Calculated properties

## CdPbS$_2$ (R$\bar{3}$m, #166)
DFT-PBEsol results
heat of formation: -0.54 eV atom⁻¹

## ZrCaN$_2$ (I4$_1$/amd, #141)
DFT-r2SCAN results
heat of formation: -1.68 eV atom⁻¹